Simulation summary

Calculations on MoO2(acac)2* → MoO(acac)2* + O* on Mo(321) with 7.8 H/nm² preadsorbed (1.67 nm² cell, acac: acetylacetonate) with harmonic transition-state theory on r2SCAN+rVV10//rev-vdW-DF2 (remark: the same calculation in rev-vdW-DF2 missed its lab check on clean surfaces' barriers; the barrier may be far too high, as the path may not begin at the reactant's lowest pose; no saddle was found on the path; may be too fast, as any rise to the separated fragments isn't counted) yield a base-10 logarithm of the forward reaction rate constant in s⁻¹ at 200 °C of 1.7, a base-10 logarithm of the forward reaction rate constant in s⁻¹ at 300 °C of 3.8, a base-10 logarithm of the forward reaction rate constant in s⁻¹ at 400 °C of 5.3 and a log10 of the reactive sticking coefficient at 300 °C, neglecting site blocking by the layer of 0.0.
Calculations on the reaction Ir(cod)(Cp)* + O* → Ir(cyclo[CCHCHCHCH])(cod)* + OH* on Ir(211) precovered with 7.7 O per nm² (1.82 nm² cell, cod: 1,5-cyclooctadiene) with harmonic transition-state theory on rev-vdW-DF2 (remark: this method missed its lab check on clean surfaces' barriers; the barrier may be too low, as DFT didn't follow the whole path; may be too fast, as any rise to the separated fragments isn't counted) yield a log10 of the site-normalized forward rate constant in s⁻¹ at unit coverages, 200 °C of 6.5, a log10 of the site-normalized forward rate constant in s⁻¹ at unit coverages, 300 °C of 7.6 and a log10 of the site-normalized forward rate constant in s⁻¹ at unit coverages, 400 °C of 8.4.
Calculations on Al(CH3)3(ads) → Al(CH3)2(ads) + CH3(ads) on Al3Ta(110) (Al termination, Ta precoverage 17.9 nm⁻²) (supercell area of 1.4 nm²) with harmonic transition-state theory on rev-vdW-DF2 (remark: this method missed its lab check on clean surfaces' barriers; an adsorbed state may be short-lived; it may split as it lands; no saddle, as the path falls straight to the products) yield a base-10 logarithm of the forward reaction rate constant in s⁻¹ at 200 °C of 10.7, a base-10 logarithm of the forward reaction rate constant in s⁻¹ at 300 °C of 11.1 and a base-10 logarithm of the forward reaction rate constant in s⁻¹ at 400 °C of 11.4.
Calculations on CN* dissociation to C* and N* on the Al/Ru termination of RuAl(110) with harmonic transition-state theory on optB88-vdW//rev-vdW-DF2 (remark: the same calculation in rev-vdW-DF2 missed its lab check on barriers; the surface itself rearranges) yield a base-10 logarithm of the forward reaction rate constant in s⁻¹ at 200 °C of -2.8, a base-10 logarithm of the forward reaction rate constant in s⁻¹ at 300 °C of -0.2, a base-10 logarithm of the forward reaction rate constant in s⁻¹ at 400 °C of 1.7 and a log₁₀(k_−1/s⁻¹), reverse step, per site with θ = 1 for each reacting adsorbate, T = 300 °C of -4.8.
With harmonic transition-state theory on RPBE//rev-vdW-DF2, we obtain for the reaction Ni(dmap)2* → Ni(CH3N(CH3)CHCH(CH3)O)(dmap)* + H* on Ni/Si-terminated NiSi(111) precovered with 1.3 dmap per nm² (1.54 nm² cell, dmap: 1-dimethylamino-2-propoxide) (remark: may be too fast, as any rise to the separated fragments isn't counted; further bonds break past the saddle) a base-10 logarithm of the forward reaction rate constant in s⁻¹ at 200 °C of -4.8, a base-10 logarithm of the forward reaction rate constant in s⁻¹ at 300 °C of -1.6, a base-10 logarithm of the forward reaction rate constant in s⁻¹ at 400 °C of 0.7 and a log10 of the reactive sticking coefficient at 300 °C, neglecting site blocking by the layer of -1.5.
With harmonic transition-state theory on r2SCAN+rVV10//rev-vdW-DF2, we obtain for the reaction Rh(acac)(cod)* → Rh(acac)* + cod* on Rh(111) precovered with 5.1 H per nm² (1.57 nm² cell, acac: acetylacetonate, cod: 1,5-cyclooctadiene) (remark: the same calculation in rev-vdW-DF2 missed its lab check on clean surfaces' barriers; only an estimate, as no saddle converged; the slab's lower magnetic state isn't used; may be too fast, as any rise to the separated fragments isn't counted) a base-10 logarithm of the forward reaction rate constant in s⁻¹ at 200 °C of -7.9, a base-10 logarithm of the forward reaction rate constant in s⁻¹ at 300 °C of -3.8 and a base-10 logarithm of the forward reaction rate constant in s⁻¹ at 400 °C of -0.9.
With harmonic transition-state theory on optB88-vdW//rev-vdW-DF2, we obtain for the reaction Pt(CH2CHCH2)2* → Pt(CH2CHCH2)* + CH2CHCH2* on Si-terminated PtSi(011) (axes b < a < c) precovered with 5.7 Cl per nm² (supercell area of 1.58 nm²) (remark: the same calculation in rev-vdW-DF2 missed its lab check on clean surfaces' barriers; the saddle is mainly another motion than the bond's breaking; may be too fast, as any rise to the separated fragments isn't counted) a base-10 logarithm of the forward reaction rate constant in s⁻¹ at 200 °C of 9.9, a base-10 logarithm of the forward reaction rate constant in s⁻¹ at 300 °C of 10.5, a base-10 logarithm of the forward reaction rate constant in s⁻¹ at 400 °C of 10.9 and a log10 of the reactive sticking coefficient at 300 °C, neglecting site blocking by the layer of -2.3.
With harmonic transition-state theory on RPBE//rev-vdW-DF2, we obtain for the elementary step *SiF2 → *SiF + *F on tetragonal-phase MoSi2(110) with mixed Mo/Si termination a base-10 logarithm of the forward reaction rate constant in s⁻¹ at 200 °C of 1.6, a base-10 logarithm of the forward reaction rate constant in s⁻¹ at 300 °C of 3.4, a base-10 logarithm of the forward reaction rate constant in s⁻¹ at 400 °C of 4.7, a log₁₀(k_−1/s⁻¹), reverse step, per site with θ = 1 for each reacting adsorbate, T = 300 °C of 7.8 and a log10 of the probability of reaction per surface impingement from the gas at 300 °C of 0.0.
Calculations on the reaction Ru(C2H5)Cp(CO)2* → RuCp(CO)2* + C2H5* on Ru(10-15) precovered with 11.8 H per nm² (supercell area of 1.69 nm²) with harmonic transition-state theory on RPBE//rev-vdW-DF2 (remark: may be too fast, as any rise to the separated fragments isn't counted; the reactant is unbound in this method, so this means little) yield a base-10 logarithm of the forward reaction rate constant in s⁻¹ at 200 °C of 7.6, a base-10 logarithm of the forward reaction rate constant in s⁻¹ at 300 °C of 8.4 and a base-10 logarithm of the forward reaction rate constant in s⁻¹ at 400 °C of 9.0.
With harmonic transition-state theory on optB88-vdW//rev-vdW-DF2, we obtain for the elementary step cyclo[C(CH2CH3)CH2CH2CH2CH]_ads → cyclo[C(CH2CH3)CH2CH2CHCH]_ads + H_ads at the Al-terminated Ni2Al3(10-11) surface (remark: the same calculation in rev-vdW-DF2 missed its lab check on barriers) a base-10 logarithm of the forward reaction rate constant in s⁻¹ at 200 °C of 4.0, a base-10 logarithm of the forward reaction rate constant in s⁻¹ at 300 °C of 5.6, a base-10 logarithm of the forward reaction rate constant in s⁻¹ at 400 °C of 6.7, a log₁₀(k_−1/s⁻¹), reverse step, per site with θ = 1 for each reacting adsorbate, T = 300 °C of 3.6 and a log10 of the probability of reaction per surface impingement from the gas at 300 °C of 0.0.
Calculations on the reaction Cu(hfac)(cod)* → Cu(cyclo[CH2CH2CHCHCH2CHCHCH])(hfac)* + H* on Al/Cu-terminated θ-CuAl2(101) (cod: 1,5-cyclooctadiene, hfac: hexafluoroacetylacetonate) with harmonic transition-state theory on r2SCAN+rVV10//rev-vdW-DF2 (remark: the same calculation in rev-vdW-DF2 missed its lab check on barriers; it probably has a faster way to split; further bonds break past the saddle) yield a base-10 logarithm of the forward reaction rate constant in s⁻¹ at 200 °C of 0.2, a base-10 logarithm of the forward reaction rate constant in s⁻¹ at 300 °C of 2.4, a base-10 logarithm of the forward reaction rate constant in s⁻¹ at 400 °C of 4.0 and a log10 of the probability of reaction per surface impingement from the gas at 300 °C of 0.0.
With harmonic transition-state theory on RPBE//rev-vdW-DF2, we obtain for EtCp–SiH3 bond scission in adsorbed cyclo[C(CH2CH3)(SiH3)CHCHCHCH] on Co/Si-terminated CoSi2(110) (both fragments adsorbed) (remark: a lower path, on which other bonds change too, may exist; it probably has a faster way to split) a base-10 logarithm of the forward reaction rate constant in s⁻¹ at 200 °C of -11.6, a base-10 logarithm of the forward reaction rate constant in s⁻¹ at 300 °C of -7.2, a base-10 logarithm of the forward reaction rate constant in s⁻¹ at 400 °C of -4.1, a log₁₀(k_−1/s⁻¹), reverse step, per site with θ = 1 for each reacting adsorbate, T = 300 °C of -12.9 and a log10 of the probability of reaction per surface impingement from the gas at 300 °C of -24.7.
Calculations on the reaction AlH3(N(CH3)3)* → AlH3* + N(CH3)3* on Al/Ni-terminated NiAl(110) precovered with 1.2 iPr-dad per nm² (1.64 nm² cell, iPr-dad: 1,4-diisopropyl-1,4-diazabutadiene) with harmonic transition-state theory on rev-vdW-DF2 (remark: this method missed its lab check on clean surfaces' barriers; the barrier may be too high, as the path starts above the reactants' lowest state; may be too fast, as any rise to the separated fragments isn't counted) yield a base-10 logarithm of the forward reaction rate constant in s⁻¹ at 200 °C of 5.0, a base-10 logarithm of the forward reaction rate constant in s⁻¹ at 300 °C of 6.6, a base-10 logarithm of the forward reaction rate constant in s⁻¹ at 400 °C of 7.7 and a log10 of the reactive sticking coefficient at 300 °C, neglecting site blocking by the layer of 0.0.
Calculations on the reaction Ti(N(CH3)2)2Cl2* → Ti(N(CH3)2)Cl2* + N(CH3)2* on Al-terminated γ-TiAl(110) precovered with 3.7 N(CH3)2 per nm² (1.37 nm² cell) with harmonic transition-state theory on r2SCAN+rVV10//rev-vdW-DF2 (remark: the same calculation in rev-vdW-DF2 missed its lab check on clean surfaces' barriers; the layer rearranges into a higher form than its reference, and a lower one may exist; the slab's lower magnetic state isn't used; may be too fast, as any rise to the separated fragments isn't counted) yield a base-10 logarithm of the forward reaction rate constant in s⁻¹ at 200 °C of -17.3, a base-10 logarithm of the forward reaction rate constant in s⁻¹ at 300 °C of -13.0, a base-10 logarithm of the forward reaction rate constant in s⁻¹ at 400 °C of -10.0 and a log10 of the reactive sticking coefficient at 300 °C, neglecting site blocking by the layer of -25.6.
Calculations on CH3C(CH)NH2* → CH3C(C)NH2* + H* on Pt(111) with harmonic transition-state theory on optB88-vdW//rev-vdW-DF2 (remark: the same calculation in rev-vdW-DF2 missed its lab check on barriers) yield a base-10 logarithm of the forward reaction rate constant in s⁻¹ at 200 °C of 10.0, a base-10 logarithm of the forward reaction rate constant in s⁻¹ at 300 °C of 10.8, a base-10 logarithm of the forward reaction rate constant in s⁻¹ at 400 °C of 11.4 and a log₁₀(k_−1/s⁻¹), reverse step, per site with θ = 1 for each reacting adsorbate, T = 300 °C of 5.0.
With harmonic transition-state theory on rev-vdW-DF2, we obtain for scission of surface-bound Hf(NH2)(HF)F into surface-bound Hf(NH2)F and HF on the Hf/N termination of HfN(100) (remark: this method missed its lab check on barriers; freeing the products takes more than this barrier; a reactant or product has no intact minimum) a base-10 logarithm of the forward reaction rate constant in s⁻¹ at 200 °C of 10.2, a base-10 logarithm of the forward reaction rate constant in s⁻¹ at 300 °C of 10.6 and a base-10 logarithm of the forward reaction rate constant in s⁻¹ at 400 °C of 11.0.